First-principles data

LAK on r²SCAN geometries run on amorphous In-Ga oxide (In:Ga = 2:1), In atom (bonded to 6 O at 2.07 to 2.26 Å), defect-free, quenched sample 7 (remark: such values missed their lab check, which had only other elements; a learned potential made the glass; the sign means little, as η is near 1) finished: nuclear quadrupole interaction constant C_Q(¹¹⁵In) = 141 MHz
r²SCAN with semicore states run on a-InGaZnO (In:Ga:Zn = 10:1:1), In atom (bonded to 5 O at 2.12 to 2.25 Å), no defects, quench #5 (remark: such values missed their lab check, which had only other elements; a learned potential made the glass) finished: nuclear quadrupole interaction constant C_Q(¹¹⁵In) = -143 MHz
HSE06 on r²SCAN geometries run on amorphous In-Zn oxide (In:Zn = 1:1), In atom (bonded to 5 O and 1 H; to 6 O without the defect; 2.07 Å from the defect) at an O vacancy holding one H (charge -1; as H on metal; the missing O was bonded to 3 In; nearest metals In at 2.1 Å, In at 2.2 Å, In at 2.3 Å, Zn at 3.1 Å and Zn at 3.2 Å) (remark: such values missed their lab check, which had only other elements; a learned potential made the glass; it may ionize in a larger cell; metals trap two of the electrons, and in HSE06 such forms are almost never as stable as charge +1; the sign means little, as η is near 1) finished: nuclear quadrupole interaction constant C_Q(¹¹⁵In) = -131 MHz
LAK on r²SCAN geometries run on a-InZnO (In:Zn = 5:1), In atom (bonded to 6 O at 2.07 to 2.39 Å) (the higher in coupling of 2 such), no defects, quench #3 (remark: such values missed their lab check, which had only other elements; a learned potential made the glass; the sign means little, as η is near 1) finished: nuclear quadrupole interaction constant C_Q(¹¹⁵In) = -93 MHz
LAK on r²SCAN geometries run on amorphous In-Ga-Zn oxide (In:Ga:Zn = 3:1:1), In atom (bonded to 6 O at 2.12 to 2.31 Å), defect-free, quenched sample 5 (remark: such values missed their lab check, which had only other elements; a learned potential made the glass) finished: nuclear quadrupole interaction constant C_Q(¹¹⁵In) = 168 MHz
HSE06 on r²SCAN geometries run on a-InGaO (In:Ga = 3:1), In atom (with a share of the trapped electrons; neighbours O at 2.11, 2.15, 2.15 and 2.21 Å; nearest metal In at 2.86 Å; 3.98 Å from the defect) at interstitial H (charge -1; as a hydroxyl; nearest metals In at 2.5 Å, In at 2.6 Å, In at 2.8 Å, In at 3.0 Å and In at 3.3 Å) (remark: such values missed their lab check, which had only other elements; a learned potential made the glass; it may ionize in a larger cell; metals trap two of the electrons, and in HSE06 such forms are almost never as stable as charge +1) finished: nuclear quadrupole interaction constant C_Q(¹¹⁵In) = 251 MHz, ηQ = 0.58
LAK on r²SCAN geometries run on amorphous In-Zn oxide (In:Zn = 1:5), In atom (bonded to 5 O at 2.09 to 2.21 Å), defect-free, quenched sample 4 (remark: such values missed their lab check, which had only other elements; a learned potential made the glass) finished: nuclear quadrupole interaction constant C_Q(¹¹⁵In) = -151 MHz
r²SCAN run on a-InGaZnO (In:Ga:Zn = 4:1:1), In atom (bonded to 5 O; 2.77 Å from the defect) at an O vacancy (charge +2; the missing O was bonded to 2 In and 1 Ga; nearest metals In at 2.3 Å, Ga at 2.6 Å, In at 2.8 Å, Zn at 3.0 Å and In at 3.8 Å) (remark: such values missed their lab check, which had only other elements; a learned potential made the glass) finished: nuclear quadrupole interaction constant C_Q(¹¹⁵In) = 457 MHz, ηQ = 0.24
r²SCAN with semicore states run on a-InZnO (In:Zn = 2:1), In atom (bonded to 5 O at 2.04 to 2.30 Å), no defects, quench #3 (remark: such values missed their lab check, which had only other elements; a learned potential made the glass) finished: nuclear quadrupole interaction constant C_Q(¹¹⁵In) = -205 MHz
LAK on r²SCAN geometries run on amorphous In-Ga-Zn oxide (In:Ga:Zn = 2:1:3), In atom (bonded to 5 O; 2.69 Å from the defect) at interstitial H (charge +1; as a hydroxyl; nearest metals Zn at 2.4 Å, In at 2.7 Å, In at 2.7 Å, Zn at 2.9 Å and Zn at 3.0 Å) (remark: such values missed their lab check, which had only other elements; a learned potential made the glass) finished: nuclear quadrupole interaction constant C_Q(¹¹⁵In) = -190 MHz
r²SCAN with semicore states run on a-In2O3, In atom (bonded to 5 O at 2.08 to 2.16 Å), no defects, quench #7 (remark: such values missed their lab check, which had only other elements; a learned potential made the glass) finished: nuclear quadrupole interaction constant C_Q(¹¹⁵In) = 189 MHz
r²SCAN run on a-InGaZnO (In:Ga:Zn = 3:2:1), In atom (bonded to 5 O; 3.52 Å from the defect) at an O vacancy holding one H (charge +1; as H on metal; the missing O was bonded to 3 In; nearest metals In at 2.0 Å, In at 2.5 Å, In at 3.2 Å, In at 3.3 Å and Ga at 3.5 Å) (remark: such values missed their lab check, which had only other elements; a learned potential made the glass) finished: nuclear quadrupole interaction constant C_Q(¹¹⁵In) = -127 MHz, ηQ = 0.65